DFT results

According to BEEF-vdW, In substituting for Sc (site 1 of 2) in YSc4AlN6 (Pmmm) (1 in 8) (remark: doubtful: it includes the strain energy of another functional's geometry) has a substitution energy of 4.49 eV.
At the HSE06 level, Pb4S7Sn3 (Cm, #8) shows a computed widest gap near the Fermi level of 0.265 eV and a computed gap between filled and empty levels of 0.265 eV.
At the LDA level, neutral V_Ge in GeMnNa2O4 (Pc, #7) (32 atoms per supercell) shows a net spin moment of the cell of 16 μB and a largest spin moment on one atom of 3.711 μB.
At the r2SCAN level, Ge3Ti5 (P63/mcm, #193) shows a density of states within about 0.4 eV of the Fermi level of 0.671 states/eV per atom.
According to PBEsol, Cr5MnRh6 (Cmmm, #65) (remark: not the ground state; doubtful) has a formation energy of -0.07 eV/atom.
At the r2SCAN level, BiGaMg2N4 (Pmc21, #26) shows an electron effective mass of 0.10 m_e.
At the HSE06 level, Al3CuY2 (Cm, #8) shows a computed band gap of 0.00 eV.
According to PBEsol, a neutral Ta-on-Hf antisite (site 1 of 2) in Hf4TaC5 (R-3m) (30-atom cell, from the pure elements) (remark: doubtful) has a formation energy of 0.48 eV.
At the HISS level, a two-dimensional structure of Br6Ga2Ra shows a computed widest gap near the Fermi level of 4.947 eV and a computed gap between filled and empty levels of 4.947 eV.
At the HISS level, MoB3 (R-3m) shows a density of states within about 0.4 eV of the Fermi level of 0.078 states/eV per atom.
According to PBEsol, Co10FeMn3 (Pm, #6) has a density of states within about 0.4 eV of the Fermi level of 1.321 states/eV per atom, a spin polarisation near the Fermi level of -31.27 %, a largest spin moment on one atom of 1.653 μB and an energy of mixing from Mn2Co5 and Fe2Co5 in the R-3m structure of -7.062 meV/atom.
At the PBEsol level, neutral V_Zr in AuCo2Zr2 (P4/mbm, #127) (supercell size: 30 atoms, reference: pure elements) shows a formation energy of 3.72 eV.
At the HSE06 level, the D03 Ta3W (110) surface (Fm-3m, #225) (t_film = 4.6 Å) shows a density of states within about 0.2 eV of the Fermi level of 1.049 states/eV per atom.
At the PET-OMat-S (machine-learned potential) level, Cd3Mg2S4Se (R3m, #160) shows an elastic constant C44 of 15.19 GPa and a Poisson's ratio (Hill average) of 0.346.
According to r2SCAN, a neutral Bi vacancy (site 2 of 2) in La6Bi3SbTe2 (C2/m) (36-atom cell) has a mean outward shift of the defect site's first shell of neighbours of 0.022 Å and a largest shift of a host atom of 0.053 Å.
At the PBEsol level, the Sb2Se6Sn3 (10-10) surface (P-31m, #162) (t_film = 12.1 Å) (remark: doubtful: the cell's symmetry or starting geometry may have kept it from a lower structure) shows a surface energy of 0.51 J/m2.
At the r2SCAN level, Li_Pd in Co2PdPt (P4/mmm, #123) (25% Li doping) shows a density of states within about 0.4 eV of the Fermi level of 0.842 states/eV per atom, a spin polarisation near the Fermi level of -67.04 %, a net spin moment of the cell of 18.3 μB and a largest spin moment on one atom of 2.118 μB.
According to r2SCAN+D3(BJ), Pb_Bi in Bi2S4Sr (R-3m, #166) (1 of 8 replaced) has a lattice constant a of 4.091 Å, a lattice constant c of 38.20 Å, a mean distance from the doped site to its 6 nearest neighbours of 2.918 Å and a change in volume per atom of -0.389 %.
According to HSE06, a (100)-oriented slab of La4Pt4Sr (~10 Å thick, indexed on the ordered crystal's axes, outermost La replaced by Y) has a work function of 3.06 eV.
At the PBEsol level, Ni substituting for Al (11-fold site) in ZrPdAl5 (P4/mmm) (1 in 20) shows a substitution energy of -0.52 eV.
At the PBEsol level, the (100) surface of Li2GeF6 (P42/mnm) (9.2 Å film) shows a surface energy of 0.81 J/m2.
At the B3PW91 level, LaAlO3 (Imma) shows a computed band gap of 5.50 eV. In the lab, LaAlO3 (perovskite) shows a band gap of 5.6 eV (d-state bandgap).
According to r2SCAN, MoRu2Co (P-6m2) has a lattice constant a of 2.714 Å, a lattice constant c of 8.473 Å, a density of 10.97 g/cm³, a mean distance to the nearest neighbour of 2.607 Å and a shortest distance between two atoms of 2.580 Å.
At the r2SCAN+D3(BJ) level, the (010) surface of Ti3Sn (Cmcm) (5.2 Å film) shows a work function of 4.28 eV.
At the r2SCAN level, BrCdI5InRb (P1, #1) shows a mean distance from I to its 2 nearest neighbours of 2.967 Å.
According to PBEsol, OSc6Zr2 (C2/m, #12) has an elastic Debye temperature of 318.0 K.
According to HSE06, NiSb7Te6 (C2/m) (close pair) has a computed gap between filled and empty levels of 0.000 eV.
According to SCAN, δ-Al3Ni2 (P-3m1) has a density of states within about 0.4 eV of the Fermi level of 0.275 states/eV per atom.
At the PBEsol level, Co3Fe2 (R-3m, #166) (remark: not the ground state) shows a density of states within about 0.2 eV of the Fermi level of 1.324 states/eV per atom, a spin polarisation near the Fermi level of -10.78 % and a largest spin moment on one atom of 1.882 μB.
According to PBEsol, a (001) film of Ti3Zn2O (about 8 Å thick (on the ordered crystal's own axes), with Cr for the outermost Ti) has a magnetic moment of 0.21 μB/atom.
At the r2SCAN+D3(BJ) level, the (110) surface of Ra2LuMoO6 (Fm-3m) (11.8 Å film) shows a surface energy of 1.54 J/m2.
According to HSE06, a (110) film of Hf2Au3Cu (about 7 Å thick, with Pd for the outermost Au) has a density of states within about 0.2 eV of the Fermi level of 0.462 states/eV per atom.